First-principles data

K<sub>3</sub>MgTiBr<sub>9</sub> in P6<sub>3</sub>; r²SCAN with independent particles and HSE06's gap, at 589 nm; optical birefringence at λ = 589 nm (provided ħω is below the direct bandgap) 0.002; real part of the refractive index at 589 nm (provided the direct gap exceeds the photon energy) 2.00